DFT results

crystal; symmetry; case; method; remark; result
AgCu; P4/nmm; -; HSEsol; doubtful: the k-mesh, or the interpolation on it, may be too coarse; "density of states within about 0.2 eV of the Fermi level 0.224 states/eV per atom; mean Fermi velocity 12.16 10⁵ m/s"
Hg2MgO4Zn; Cm; -; MACE-MPA-0 (machine-learned potential); -; elastic Debye temperature 238.2 K
Fe7Ga; I4/mmm; +3% biaxial strain in the (110) plane, other dimensions held; AM05; -; "density of states within about 0.2 eV of the Fermi level 0.679 states/eV per atom; spin polarisation near the Fermi level -36.76 %; largest spin moment on one atom 2.496 μB"
FI3Na2V; Immm; -; HSE06; -; lowest optical phonon at the zone centre (negative if imaginary) -43.13 cm⁻¹
layered hexagonal MgMoN2; -; +2.25% shear strain between [0001] and [11-20]; PBEsol; -; "energy relative to the unstrained cell 2.715 meV/atom; shear stress 4.035 GPa"
FrNa3I4; Cmmm; -; r2SCAN; -; energy of formation -1.59 eV per atom
Ag4CsKRb2Te4; I4mm; -; r2SCAN; -; "density 5.348 g/cm³; mean distance to the nearest neighbour 3.163 Å; lattice constant a 6.951 Å; lattice constant c 16.51 Å; mean distance from the Ag site to its 4 nearest neighbours 2.960 Å"
Cu2LaS4Y; P-3m1; -0.75% biaxial strain in the (11-20) plane; r2SCAN; -; "lattice constant a 4.238 Å; lattice constant c 13.96 Å; density 3.665 g/cm³; mean distance to the nearest neighbour 2.282 Å; shortest distance from Y to its first shell of neighbours 2.773 Å; longest distance from Y to its first shell of neighbours 2.786 Å"
ordered In0.75Al0.25P; R3m; +0.75% shear strain between [11-20] and [0001]; r2SCAN; -; "energy relative to the unstrained cell 0.140 meV/atom; shear stress 0.246 GPa"
CsHSe; P2_1/m; -; PBEsol; -; theoretical band gap 2.62 eV
HgTe6Zn5; C222; -; PBEsol+D3; doubtful: it includes the strain energy of another functional's geometry; energy of formation -0.18 eV per atom
TaVAu6; Cmmm; -; LDA; -; "density of states within about 0.2 eV of the Fermi level 0.729 states/eV per atom; spin polarisation near the Fermi level 45.21 %; largest spin moment on one atom 2.042 μB"